First-principles data

According to PBE, V2Te3 in R-3 (-2% biaxial strain in the (0001) plane) has an average volume per atom of 24.6 Å³/atom.
According to PBE, Ca2PbF6 in P-3m1 has an average volume per atom of 15.3 Å³/atom.